Calculated properties

compound; symmetry; system; method; remark; result; observed
tetragonal SnAgNiPd; I-4m2; with the lattice vectors of PdNiCuSn; rev-vdW-DF2; -; net spin moment 0.00 Bohr magnetons per atom; -
zinc-blende CdSe; F-43m; -; PBEsol on HSE06 bands with spin–orbit coupling; -; "orientation-averaged electron mobility at 300 K 755.3 cm²/(V s); mean electron mobility in the plane of strain at 300 K 755.3 cm²/(V s); electron mobility perpendicular to the strained plane at 300 K 755.3 cm²/(V s); 300 K hole mobility μp, avg. over crystal directions 47.43 cm²/(V s); average hole drift mobility in the plane of strain at 300 K 47.43 cm²/(V s); p-type carrier mobility at 300 K, perpendicular to the plane of applied strain 47.43 cm²/(V s)"; electron mobility 500 cm²/(V s) (β, single crystal, 300 K, largest measured, nearly pure), hole mobility 10 cm²/(V s) (zincblende, intrinsic)
Cd7S4TeSe2; Cm; -; SevenNet-l3i5 (machine-learned potential); -; atomic volume 28.5 Å3/atom; -
rhombohedral LaFBrI; R3m; -; HSE06+D3; -; minimum optical phonon frequency ω_min at the Γ point (imaginary modes negative) 73.86 1/cm; -
rhombohedral Ba2TeBr2; R-3m; -; r2SCAN+D3(BJ); -; atomic volume 42.2 Å3/atom; -
tetragonal ZnMgSi2P4; I-4; -; GGA-PBEsol; -; "hole eff. mass (directional harmonic avg.) 0.304 mₑ; Hill shear modulus 41.66 GPa; aggregate Young's modulus Y (VRH) 107.2 GPa; elastic modulus C11 125.6 GPa; elastic modulus C12 60.56 GPa"; -
trigonal MgBaO2; P3121; -; HSE06; -; "lattice constant a 5.894 Å; lattice parameter c 6.740 Å; ρ 4.757 g/cm3; mean distance to the closest neighbouring atom 2.129 Å; average nearest-neighbor distance around Mg (CN = 4) 1.967 Å"; -
Be3Hg2ZnSe6; P3m1; on the lattice of Be3Hg2ZnS6; r²SCAN; -; computed Eg^dir 0.438 eV; -
NiAs-type SnIr; -; -; SOGGA; -; minimum optical phonon frequency ω_min at the Γ point (imaginary modes negative) 108.9 1/cm; -
TaW3Ni2; Fmm2; -; MACE-MPA-0 (machine-learned potential); -; bulk modulus B0 268 GPa; -
Sr3VPO8; R3m; at 10 GPa; SOGGA; -; atomic volume 12.1 Å3/atom; -
MgAg2ZrSe4; I-42m; -; GGA-PBEsol; doubtful; hole eff. mass (directional harmonic avg.) 2.281 mₑ; -
tetragonal TiTlAuAg2Te4; P-42m; -; HSE06; -; minimum optical phonon frequency ω_min at the Γ point (imaginary modes negative) 30.31 1/cm; -
ZrAgGe2; P4/nmm; -; SevenNet-l3i5 (machine-learned potential); -; "elastic modulus C44 40.75 GPa; isotropic Poisson ratio (VRH) 0.342; longitudinal wave speed cL in a polycrystal 4.623 km s⁻¹; polycrystalline transverse sound velocity 2.264 km s⁻¹; elastic-constant Debye temperature TD 285.6 K"; -
KMg4SbBi2; P4/mmm; +0.8% uniaxial strain along [001]; GGA-PBEsol; without LO-TO splitting; highest optical phonon frequency at Γ 263 1/cm; -
trigonal MoTiZr; P3m1; -; r²SCAN; -; enthalpy of formation 0.02 eV per atom; -
trigonal SnGeSiO6; P312; -3% (0001) biaxial strain; SevenNet-l3i5 (machine-learned potential); -; "E_strained − E_unstrained 25.24 meV atom⁻¹; average in-plane normal stress (+ tensile, − compressive) -14.11 GPa"; -
rhombohedral ReB3; R-3m; -; r2SCAN+SOC; -; atomic volume 9.1 Å3/atom; -
ScPtNiZn; I-4m2; -; r²SCAN; without LO-TO splitting; highest optical phonon frequency at Γ 282 1/cm; -
CaCu2S2; P-3m1; -; GGA-PBEsol; -; atomic volume 16.5 Å3/atom; -
triclinic AlAgCOCl4; P-1; -; r2SCAN+rVV10; doubtful: it includes the strain energy of another functional's geometry; enthalpy of formation -1.22 eV per atom; -
Y2Se3; P-3m1; -; GGA-PBEsol; -; "minimum optical phonon frequency ω_min at the Γ point (imaginary modes negative) 76.35 1/cm; average ε∞ 8.992; polarization-averaged long-wavelength refractive index 2.999"; -
RbAg2H2F; I4/mmm; -; optB88-vdW; -; conduction-band effective mass 0.53 mₑ; -
NaLiRaSnSe4; I-4; +3.6% uniaxial strain along [001]; r²SCAN; -; mean strain normal to the load axis -0.865 %; -
tetragonal NiPtCo2Cu2; P4/mmm; -1% (001) biaxial strain; r²SCAN; -; net spin moment 0.74 Bohr magnetons per atom; -
orthorhombic YInSc2N4; Cmmm; -; GGA-PBEsol; without LO-TO splitting; highest optical phonon frequency at Γ 623 1/cm; -
hexagonal BiHBr2; P63/mmc; -; rVV10; -; atomic volume 24.3 Å3/atom; -
trigonal YLaCN2O2; P3m1; -; rSCAN; doubtful: it includes the strain energy of another functional's geometry; enthalpy of formation -2.36 eV per atom; -
cubic InCuAuHf; F-43m; -; PET-OMat-S (machine-learned potential); without LO-TO splitting; highest optical phonon frequency at Γ 135 1/cm; -
tetragonal SnAlGa4Ni6; I4/mmm; -; GGA-PBEsol; without LO-TO splitting; highest optical phonon frequency at Γ 274 1/cm; -
tetragonal PdV2; P4/nmm; -; GGA-PBEsol; -; "elastic modulus C33 251.3 GPa; elastic modulus C44 49.87 GPa; polarization-averaged intraband plasma energy 4.562 eV; Drude ħω_p (ab-plane component) 5.171 eV; unscreened plasma frequency along c 2.992 eV; orientation-averaged ρλ product 9.096 10⁻¹⁶ Ω m²"; -
HfTiZn4Al2; P-6m2; -; PET-OMat-S (machine-learned potential); -; enthalpy of formation -0.06 eV per atom; -